We ran PBEsol on Ag2SnBr4Cl2 [I4/mmm, No. 139] and found that its volume is 25.8 Å³ per atom.
When rock-salt scandium nitride is calculated with PBEsol, the longitudinal sound speed in the polycrystalline material is 9.993 km s⁻¹, the isotropic aggregate V_S is 6.187 km s⁻¹ and the θ_D from the mean sound velocity is 909.9 K. In experiments on it, the Debye temperature is 721 K.
When nickel bromide [R-3m, No. 166] (under biaxial strain of +2.4% in the (0001) plane, other dimensions fixed) is calculated with PBE+D3(BJ), the lowest ω_opt(Γ) (< 0 if imaginary) is 100.4 cm^-1.
We ran r2SCAN on TiW [Pm-3m, No. 221] (uniaxially strained by +2.4% along [111], zero transverse strain) and found that its lowest ω_opt(Γ) (< 0 if imaginary) is 234.4 cm^-1.
We ran vdW-DF-cx on TaWCo6 [P4/mmm] and found that its volume is 11.4 Å³ per atom.
When SnPb3 [P-4m2, No. 115] is calculated with PBE, the ΔE_f is 0.21 eV/atom.
We ran PBEsol on CdInAlO4 [R3m, No. 160] and found that its a-axis lattice constant is 3.321 Å, its unit-cell parameter c is 27.00 Å, its crystal density is 6.149 g/cm3, its mean NN distance is 1.997 Å, its shortest In–neighbor distance in the first coordination shell is 2.173 Å and its maximum distance from In to its first-shell neighbors is 2.211 Å.
When InGa2AlSb4 [Pmm2, No. 25] (-1.5% strain applied along the [100] axis) is calculated with PBEsol (remark: doubtful: the gap is so narrow that the bands may be crossed or inverted), the theoretical min. direct gap is 0.121 eV.
We ran PBE on Ba2OI2 [Cmmm, No. 65] and found that its ΔE_f is -2.07 eV/atom.
We ran PBEsol on CoNi2GeSi2 [Pm, No. 6] (under biaxial strain of +1.5% in the (001) plane) and found that its electronic DOS in a window of about ±0.4 eV centered on the Fermi energy is 0.277 states/eV per atom, its strain energy is 3.409 meV/atom and its ⟨σ_∥⟩ (tension positive) is 3.127 GPa.
We ran PW91 on Ti2VCN2 [C2/m, No. 12] (under biaxial strain of -0.5% in the (100) plane) and found that its electronic DOS in a window of about ±0.4 eV centered on the Fermi energy is 0.436 states/eV per atom.
When MnTi2O4 [Fd-3m] is calculated with LDA, the electronic DOS in a window of about ±0.4 eV centered on the Fermi energy is 0.579 states/eV per atom, the spin polarization near the Fermi level is -30.81 % and the largest local magnetic moment (spin contribution) is 4.144 μ_B.
We ran PET-OMat-S (machine-learned potential) on Zr2TaMoC4 [C2/m] and found that its G_VRH is 178.9 GPa, its isotropic Young's modulus in the Voigt–Reuss–Hill (VRH) scheme is 438.8 GPa, its polycrystalline Poisson's ratio ν (Hill average) is 0.226, its longitudinal sound speed in the polycrystalline material is 7.526 km s⁻¹, its isotropic aggregate V_S is 4.477 km s⁻¹ and its θ_D from the mean sound velocity is 648.2 K.
When ordered GeS0.125Se0.875 [Pm, No. 6] is calculated with rev-vdW-DF2, the ΔE_f is -0.27 eV/atom.
We ran CHGNet 0.3.0+D3(BJ) (machine-learned potential) on GeC3O8 [C2, No. 5] (uniaxially strained by +3% along [100], zero transverse strain) and found that its strain energy is 2.994 meV/atom and its uniaxial tensile stress (negative in compression) is 3.293 GPa.
We ran optB88-vdW on SrC2N2S2 [C2/c] (remark: doubtful) and found that its CBM effective mass is 1.55 m_e.